1. C18H8S6 (P21/c): r2SCAN+rVV10 energy above hull (E_hull) 227 meV per atom, E_coh 5.35 eV/atom, theoretical density 1.75 g/cm^3
2. NiFe₂(PO₄)₂ (P2₁): r2SCAN+U single-crystal elastic constant C46 -11.1 GPa
3. Fr₂IrF₆ (I4/mmm): r²SCAN conduction-band density-of-states effective mass 5.9 m_0, effective DOS N_c (T = 300 K) 3.6e+20 cm⁻³, energy separation to the next conduction band of the same spin 2.86 eV, E_CBM(opposite spin) − E_CBM 2.64 eV, effective mass of holes 46 m_0, m_dh* 24 m_0
4. Cs5OsO6 (C2/m): r²SCAN effective mass of electrons at an angle of 2° to [101] 1.8 m_0, effective mass of electrons at an angle of 4° to [101̄] 3.4 m_0, electron m* (∥ b) 8.0 m_0